Computed values

Compound	Symmetry	Case	Functional	Result	experiment
Mn2AsPO8	Pc	-	PBE+U	cell parameter a 9.346 Å; unit cell dimension b 5.065 Å; cell parameter along the c axis 9.038 Å; lattice angle β of the conventional cell 112.9 degrees	-
AlMn2O4	Imma, orthorhombic	+0.5% (001) biaxial strain	DFT-PBE	cell parameter a 6.101 Å; unit cell dimension b 6.101 Å; cell parameter along the c axis 8.024 Å; ρ_calc 4.466 g/cm³; average distance from each atom to its closest neighbor 1.867 Å; smallest first-neighbour distance of manganese 1.992 Å	-
VNbTiN3	P3m1, trigonal	+0.8% (11-20) biaxial strain	DFT-PBE	cell parameter a 2.890 Å; cell parameter along the c axis 8.289 Å; ρ_calc 6.515 g/cm³; average distance from each atom to its closest neighbor 2.139 Å; smallest first-neighbour distance of titanium 2.165 Å; largest Ti–ligand distance in the first coordination shell 2.174 Å	-
ordered Si0.5Ge0.5	R-3m, rhombohedral	+1% (10-10) biaxial strain	DFT-PBE	cell parameter a 3.963 Å; cell parameter along the c axis 19.65 Å; ρ_calc 3.727 g/cm³; average distance from each atom to its closest neighbor 2.430 Å; smallest first-neighbour distance of germanium 2.450 Å; largest Ge–ligand distance in the first coordination shell 2.466 Å	-
In4SbBi3	Pmma, orthorhombic	-	DFT-PBE	cell parameter a 7.068 Å; unit cell dimension b 7.061 Å; cell parameter along the c axis 9.831 Å; ρ_calc 8.177 g/cm³; average distance from each atom to its closest neighbor 3.114 Å; smallest first-neighbour distance of antimony 3.077 Å	-
ordered Hf0.5Zr0.5N	P4/mmm, tetragonal	-	DFT (r2SCAN)	cell parameter a 3.216 Å; cell parameter along the c axis 4.553 Å; ρ_calc 10.50 g/cm³; average distance from each atom to its closest neighbor 2.274 Å; smallest first-neighbour distance of hafnium 2.274 Å; largest Hf–ligand distance in the first coordination shell 2.276 Å	-
ordered W0.25Mo0.75S2	Pmm2, orthorhombic	+1% (010) biaxial strain	r2SCAN+rVV10	cell parameter a 3.206 Å; unit cell dimension b 12.37 Å; cell parameter along the c axis 5.554 Å; ρ_calc 5.488 g/cm³; average distance from each atom to its closest neighbor 2.411 Å; smallest first-neighbour distance of molybdenum 2.412 Å	-
WMoS2Se2	P-6m2	+0.75% uniaxial strain along [1-100]	PBE+D3(BJ)	cell parameter a 3.228 Å; cell parameter along the c axis 12.45 Å; ρ_calc 7.455 g/cm³; average distance from each atom to its closest neighbor 2.467 Å; smallest first-neighbour distance of molybdenum 2.514 Å; largest Mo–ligand distance in the first coordination shell 2.519 Å	-
AlGaB2N4	P-6m2, hexagonal	-	PBE+D3(BJ)	cell parameter a 2.908 Å; cell parameter along the c axis 12.42 Å; ρ_calc 3.184 g/cm³; average distance from each atom to its closest neighbor 1.679 Å; smallest first-neighbour distance of aluminum 1.679 Å; largest Al–ligand distance in the first coordination shell 1.679 Å	-
NiAs-type MoN	P63/mmc, hexagonal	+2.25% (0001) biaxial strain	DFT-PBEsol	cell parameter a 2.896 Å; cell parameter along the c axis 5.569 Å; ρ_calc 9.025 g/cm³; average distance from each atom to its closest neighbor 2.176 Å; smallest first-neighbour distance of nitrogen 2.176 Å; largest N–ligand distance in the first coordination shell 2.176 Å	unstrained MoN (hexagonal): density = 9.18 g/cm³ (theoretical (full) density)
RbFeSnO4	P31c	-	PBE+U	cell parameter a 5.736 Å; cell parameter along the c axis 9.892 Å	-
C3Si2	R3m, rhombohedral	+1.5% (0001) biaxial strain	DFT-PBEsol	cell parameter a 3.036 Å; cell parameter along the c axis 37.40 Å; ρ_calc 3.078 g/cm³; average distance from each atom to its closest neighbor 1.746 Å; smallest first-neighbour distance of carbon 1.529 Å; largest C–ligand distance in the first coordination shell 1.887 Å	-
SnSiSe4	C2	-1.5% biaxial strain in the (010) plane	DFT-PBEsol	cell parameter a 5.694 Å; unit cell dimension b 11.89 Å; cell parameter along the c axis 10.68 Å; ρ_calc 4.273 g/cm³; average distance from each atom to its closest neighbor 2.352 Å; smallest first-neighbour distance of silicon 2.265 Å	-
W	-	-	DFT-PBEsol	cell parameter a 3.156 Å; ρ_calc 19.42 g/cm³; average distance from each atom to its closest neighbor 2.733 Å	a = 3.16 Å (bcc, pyrolytic deposit), density = 19.3 g/cm³ (bulk)
ordered Mg0.5Zn0.5Te	P-4m2, tetragonal	-	DFT-PBE	cell parameter a 4.472 Å; cell parameter along the c axis 6.392 Å; ρ_calc 4.480 g/cm³; average distance from each atom to its closest neighbor 2.724 Å; smallest first-neighbour distance of magnesium 2.801 Å; largest Mg–ligand distance in the first coordination shell 2.801 Å	-
WHfLi2O6	C2, monoclinic	-0.8% uniaxial deformation along [001]	DFT-PBE	cell parameter a 5.118 Å; unit cell dimension b 9.789 Å; cell parameter along the c axis 5.089 Å; ρ_calc 6.277 g/cm³; average distance from each atom to its closest neighbor 1.977 Å; smallest first-neighbour distance of oxygen 1.922 Å	-